First-principles data

We ran r2SCAN on Hf2TaCN2 (I4/mmm) and found that its E_form is -1.50 eV/atom. We ran PBEsol on silver copper tantalum telluride (Ag2CuTaTe4) (P-42m, #111) and found that its E_form is -0.19 eV/atom.